## CuInSe2 (Pmn21), +1% biaxial strain in the (010) plane
SevenNet-l3i5 (machine-learned potential) results
energy relative to the unstrained cell: 1.276 meV/atom
mean in-plane stress, positive in tension: 0.804 GPa

## MgScAlO4 (R3m), [11-20] axis strained uniaxially by +0.8%
GGA-PBE results
energy relative to the unstrained cell: 0.372 meV/atom
uniaxial stress, positive in tension: 1.440 GPa

## Ru3IrO8 (Cmmm), +2% biaxial strain in the (010) plane
GFN1-xTB (tight binding) results
energy relative to the unstrained cell: 7.689 meV/atom
mean in-plane stress, positive in tension: 5.776 GPa

## MgCdZnO3 (P3m1), ε_biax = -3% in the (0001) plane, all other strains zero
GGA-PBEsol results
remark: doubtful
energy relative to the unstrained cell: 24.50 meV/atom